Task: estimate the r2SCAN+D4 result for TlGaSSe (R3m).
Answer: m_e* 0.10 mₑ

Task: estimate the HISS result for Ge2Sc (Cmcm) (+3.6% uniaxial strain along [001]) (remark: without LO-TO splitting).
Answer: highest-frequency Γ mode without LO–TO splitting 276 cm⁻¹

Q: What does DFT (PBEsol) give for Ba2La2O2S3 (C2/m) (remark: doubtful: it relaxed to a cell whose proportions differ from the given one's by over 8%)?
A: The atomic volume is 25 Å³ per atom.

Task: estimate the Stillinger-Weber (force field) result for ordered CdS0.25Se0.5Te0.25 (I-42m).
Answer: K_0 52 GPa

Task: estimate the hybrid DFT (HSE06) result for CaHf2Ir2 (Fmmm).
Answer: atomic volume 22 Å³ per atom

Q: What does DFT (r2SCAN) give for Nb3W (Fm-3m)?
A: The lattice parameter a is 6.523 Å, the volumetric mass density is 11.07 g/cm3 and the mean nearest-neighbor separation is 2.824 Å.

Task: estimate the hybrid DFT (HSE06) result for CdNbPd2 (P4/mmm).
Answer: DOS within ~0.2 eV of E_F 0.386 states/eV per atom, average v_F 6.472 10⁵ m/s, polycrystalline shear modulus in the Voigt-Reuss-Hill approximation 62.69 GPa, E_Hill 165.7 GPa, stiffness matrix element C11 266.1 GPa and stiffness matrix element C12 81.06 GPa

Q: What does HSEsol give for C5PbSi4 (I-4)?
A: The calculated lowest direct band-gap energy E_dir is 3.223 eV.

Q: What does DFT (PBEsol) give for AlB2 (P6/mmm)?
A: The DOS within ~0.4 eV of E_F is 0.124 states/eV per atom, the polycrystalline shear modulus in the Voigt-Reuss-Hill approximation is 123.7 GPa, the E_Hill is 304.5 GPa, the stiffness matrix element C11 is 563.1 GPa, the stiffness matrix element C12 is 97.83 GPa and the stiffness matrix element C13 is 6.70 GPa.
In the lab, AlB2 (P6/mmm) shows a Young's modulus of 500 GPa (single crystal, platelets, tensile, in platelet plane).

Q: What does DFT (r2SCAN) give for PbZn4Te2Se3 (Cm)?
A: The formation energy per atom is -0.6 eV per atom.

Q: What does TASK give for Br6CaPb2 (C2/m)?
A: The calculated band gap is 4.8 eV.

Q: What does DFT (r2SCAN) give for InHfF5 (Imm2)?
A: The formation energy per atom is -3.4 eV per atom.

Q: What does DFT (LDA) give for ordered TiPtSn0.5Si0.5 (P-4m2)?
A: The calculated band gap is 0.8 eV.

Task: estimate the optB88-vdW result for Al6CdW3Zn2 (Fmmm).
Answer: DOS within ~0.4 eV of E_F 0.137 states/eV per atom and ΔH_mix relative to WZnAl2 (I4/mmm) and WCdAl2 (I4/mmm) 11.91 meV per atom

Task: estimate the DFT (PBEsol) result for CuGaHg2Te4 (I-42m).
Answer: polycrystalline shear modulus in the Voigt-Reuss-Hill approximation 18.72 GPa, E_Hill 49.74 GPa, stiffness matrix element C11 62.78 GPa, stiffness matrix element C12 40.28 GPa, stiffness matrix element C13 40.91 GPa and stiffness matrix element C33 65.10 GPa

Q: What does DFT (r2SCAN) give for Ga2SeTe2 (Cc) (-1.5% biaxial strain in the (010) plane)?
A: The strain energy is 2.645 meV per atom and the average in-plane stress (tensile positive) is -0.955 GPa.

Q: What does DFT (PBEsol) give for Ga5P2As3 (Imm2)?
A: The harmonic mean of the directional hole effective masses is 0.142 mₑ, the polycrystalline shear modulus in the Voigt-Reuss-Hill approximation is 47.01 GPa, the E_Hill is 116.7 GPa, the Poisson's ratio (Hill) is 0.241 and the H_V (empirical estimate) is 7.099 GPa.

Q: What does BEEF-vdW give for Mg2O6ScW (C2/m)?
A: The formation energy per atom is -2.6 eV per atom.

Q: What does hybrid DFT (HSE06) give for IrLiS2 (R-3m)?
A: The calculated lowest direct band-gap energy E_dir is 2.287 eV.

Q: What does DFT (PBEsol) give for AuBa4Ga (P4/mmm)?
A: The c-axis resistivity–mean free path product is 38.42 10⁻¹⁶ Ω m², the Poisson's ratio (Hill) is 0.259, the aggregate compressional wave velocity V_P is 2.332 km s⁻¹, the transverse sound velocity v_t of the polycrystalline aggregate is 1.331 km s⁻¹ and the Debye temperature Θ_D from the average sound velocity is 128.6 K.

Task: estimate the DFT (PBEsol) result for Pt2Si (I4/mmm).
Answer: DOS within ~0.2 eV of E_F 0.250 states/eV per atom and average v_F 10.52 10⁵ m/s

Task: estimate the DFT (r2SCAN) result for ordered In0.5Ga0.5BN2 (I-42m).
Answer: harmonic mean of the directional hole effective masses 0.482 mₑ

Q: What does LAK give for Cs2MoO2S2 (C2/c) (remark: doubtful: it includes the strain energy of another functional's geometry)?
A: The formation energy per atom is -1.8 eV per atom.

Q: What does r2SCAN+D3(BJ)-ATM give for LaRb2Te4Y (P2/m) (remark: doubtful)?
A: The m_e* is 0.53 mₑ.

Task: estimate the r2SCAN+D3(BJ)-ATM result for GeMgO4Zn (Imma).
Answer: mean clamped-ion dielectric constant 3.632 and long-wavelength index of refraction (isotropic average) 1.906

Task: estimate the DFT (r2SCAN) result for Al9Mo2Ru (P312).
Answer: volumetric mass density 4.981 g/cm3, mean nearest-neighbor separation 2.701 Å, lattice parameter a 4.836 Å, length of lattice vector c 8.820 Å and mean Ru-site bond distance (CN = 12) 2.731 Å

Q: What does MACE-MPA-0 (machine-learned potential) give for CaHMgP (R-3m) (-1% biaxial strain in the (11-20) plane)?
A: The minimum optical phonon frequency ω_min at the Γ point (imaginary modes negative) is 117.7 cm⁻¹.

Task: estimate the DFT (PBEsol) result for AgBa2CuF2Te2 (P-4m2) (at 2 GPa).
Answer: minimum optical phonon frequency ω_min at the Γ point (imaginary modes negative) 10.57 cm⁻¹

Task: estimate the DFT (PBEsol) result for NiPtAl4 (P4/mmm).
Answer: atomic volume 16 Å³ per atom

Q: What does HISS give for CoCuAl (I4mm) (-2.4% uniaxial strain along [110])?
A: The DOS within ~0.2 eV of E_F is 0.266 states/eV per atom and the average v_F is 7.799 10⁵ m/s.

Q: What does DFT (LDA) give for ordered Ta0.4Nb0.6 (Fmmm)?
A: The formation energy per atom is 0.0 eV per atom.

Task: estimate the hybrid DFT (HSE06) result for CoNi6Sb (P-6m2).
Answer: calculated band gap 0.0 eV